Calculated properties

an NbOI2-type monolayer of NbOBr2, at -4% biaxial strain, relaxed from a polar start by DFT (PBEsol) (remark: the same calculation in r2SCAN+rVV10 missed its lab check; it has no polar well) => polar displacement of the metals along the metal-oxygen chain axis 0.000 Å